{"formula": "SiO2", "case": "(110) film, about 11 Å thick, with Se for the outermost O", "xc": "LDA", "theoretical band gap [eV]": 2.4}
{"formula": "Janus SnSSe", "sg": "P3m1", "case": "Br substituting for S, 1 in 9", "xc": "PBE+D3(BJ)", "a [Å]": 3.769, "cell parameter along the c axis [Å]": 5.961, "avg. dopant–NN distance (3 neighbors) [Å]": 2.893, "relative change in volume per atom [%]": 2.235}
{"formula": "TiNbSi4 (titanium niobium silicide)", "sg": "Amm2, orthorhombic", "case": "neutral Nb vacancy, supercell size: 30 atoms", "xc": "vdW-DF-cx", "density of electronic states g(E) within roughly 0.4 eV on either side of the Fermi level [states/eV per atom]": 0.317}
{"formula": "Sc3Ga2N5", "sg": "C2/m", "xc": "GGA-PBEsol", "low-frequency dielectric constant": 117}
{"formula": "MgCdTe2 (magnesium cadmium telluride)", "sg": "P3m1, trigonal", "case": "Bi incorporated on the Mg sublattice, 1 of 9 replaced", "xc": "LDA", "theoretical largest eigenvalue gap in the neighborhood of the Fermi level [eV]": 1.165, "theoretical occupied-unoccupied gap [eV]": 0.000}
{"formula": "Pt3PdSi4 (platinum palladium silicide)", "sg": "Pm, monoclinic", "case": "As incorporated on the Si sublattice (site 1 of 4), 6.25% As doping", "xc": "GGA-PBE", "density of electronic states g(E) within roughly 0.4 eV on either side of the Fermi level [states/eV per atom]": 0.288}
{"formula": "Mg4SeTe3", "sg": "Cm, monoclinic", "case": "neutral Se vacancy, 32-atom simulation cell, with respect to the elemental phases", "xc": "GGA-PBE", "E_form [eV]": 4.1}
{"formula": "Ga3PAsSb", "sg": "Imm2", "xc": "GGA-PBEsol", "min. optical phonon freq. at Γ (imag. as negative) [cm^-1]": 57.03}
{"formula": "PtAl2", "case": "(110) film, about 8 Å thick, with In for the outermost Al", "xc": "GGA-PBEsol", "density of electronic states g(E) within roughly 0.2 eV on either side of the Fermi level [states/eV per atom]": 0.457}
{"formula": "Pt9Ga2Sn", "sg": "P-3m1", "xc": "revPBE", "density of electronic states g(E) within roughly 0.4 eV on either side of the Fermi level [states/eV per atom]": 0.479}
{"formula": "CuAlPBr", "sg": "R3m", "case": "sheet, 4 layers", "xc": "rev-vdW-DF2", "⟨dNN⟩ [Å]": 2.368, "thickness between the outermost atoms [Å]": 24.27, "mean interlayer spacing ⟨d⟩ [Å]": 6.803}
{"formula": "Zn5S4Se", "sg": "R3m, rhombohedral", "xc": "SevenNet-l3i5+D3(BJ) (machine-learned potential)", "shear modulus (VRH average) [GPa]": 27.45, "Young's modulus (Voigt–Reuss–Hill average) [GPa]": 73.28, "elastic modulus C11 [GPa]": 113.2, "elastic modulus C12 [GPa]": 60.10, "elastic modulus C13 [GPa]": 47.30, "elastic modulus C33 [GPa]": 128.7}